{"compound": "CdLaMg", "space_group": "Cmcm, No. 63", "method": "TM", "remark": "doubtful: the cell and its end members may not have kept one structure", "ΔH_mix relative to MgLa2 (I4/mmm) and MgCd2 (I4/mmm) [meV atom⁻¹]": -145.9}